Within DFT (PBEsol), a neutral W vacancy (VW) in cubic W-Cr compound WCr2 in Fd-3m (24-atom cell, Cr-rich) is found to have a defect formation energy of 3.93 eV.
Within DFT (r2SCAN), tetragonal Y-Au-Al compound Y3Au2Al in P4/mmm is found to have a lattice constant a of 3.579 Å and a lattice constant c of 10.89 Å.